First-principles data

orthorhombic Al4BaO7 (Pmn2_1) was studied in r2SCAN meta-GGA, where its electronic part of the relative permittivity (εel) equals 2.79, its ionic dielectric constant equals 7.84, its refr. index equals 1.67, its optical birefringence equals 0.011, its sub-bandgap reflectance equals 0.063 and its clamped-ion polarisability equals 14.4 Å³ per formula unit.